{"formula": "LiHfRhSn", "sg": "F-43m", "xc": "r2SCAN", "density-of-states mass of conduction electrons [m_0]": 5.5, "effective density of states in the conduction band at room temperature [cm^-3]": 3.3e+20, "energy separation to the next conduction band [eV]": 0.59, "mh* [m_0]": 0.65, "m*_DOS,h [m_0]": 4.0, "valence band effective density of states Nv at room temperature [cm^-3]": 2e+20}